Compound & System & Method & Remark & Transition level above valence band of GaN (+1/0) [eV] \\
\hline
a Ga dangling bond (backed by three N) with added SH near the interface of Al2SiO5 on GaN(0001) & 0.8 Å into the GaN from interface 1, the Ga face, (0001), of GaN against Al2SiO5 & TASK & one site in one model; one charge is only metastable; a lower structure may be missing; the passivant also bonds to other atoms; a nearby site is lower; a lower state of another sort isn't counted; its depth differs with its charge; the same calculation in HSE06 missed its lab check & -0.32 \\
an N vacancy near the interface of Si3N4 on GaN(1-100) & 6.3 Å into the GaN from interface 2, at a site bonded to 4 Ga & r²SCAN & one site in one model; the same calculation in HSE06 missed its lab check & 2.35 \\